According to vdW-DF3-opt2, Hg3SeTe2 (Pmm2) (remark: doubtful: it includes the strain energy of another functional's geometry) has an enthalpy of formation of -0.08 eV/atom.
At the PBEsol level, Ta2Ru2RhCo3 (C2/m) shows an enthalpy of formation of -0.25 eV/atom.
According to HSE06, BeCd3Te4 (I-42m) has a unit cell dimension a of 6.331 Å, a c lattice constant of 12.58 Å, a calculated density of 5.644 g/cm³, a mean distance to the closest neighbouring atom of 2.605 Å and an avg. distance from Cd to its 4 NNs of 2.836 Å.
At the r2SCAN level, VCo3Al2 (P4/mmm) (under uniaxial strain of +1.2% in the [001] direction) (remark: doubtful: the cells may be in different spin or electronic states, so their differences needn't come from the stated change; without LO-TO splitting) shows an ω_max(Γ) of 378 1/cm.